Simulation summary

Formula & Space group & Functional & Result \\
\hline
Cr$_{2}$F$_{5}$ & Fmmm & r²SCAN+U & formation energy -2.8 eV per atom \\
LiCaYF$_{6}$ & C2/c & DFT (r2SCAN) & net magnetic moment 0.0 μB per atom \\
Ba$_{3}$V$_{2}$S$_{8}$ & R$\bar{3}$m & DFT (r2SCAN) & volume 26 Å³ per atom \\
NiMnCrO4 & C2/c & r²SCAN+U & largest atomic moment 3.36 μB; magnetisation 0.79 T; lead of parallel spins over the best other order -51 meV per magnetic atom \\
BHF2 & P3121 & optB86b-vdW & volume 13 Å³ per atom \\
YBiTeI & R$\bar{3}$m & hybrid DFT (HSE06) & calculated band gap 0.3 eV \\
BaCoON & P3$_{1}$ & r²SCAN+rVV10 & volume 16 Å³ per atom \\
Zr$_{2}$NiP & P2$_{1}$/m & DFT (r2SCAN) & volume 17 Å³ per atom \\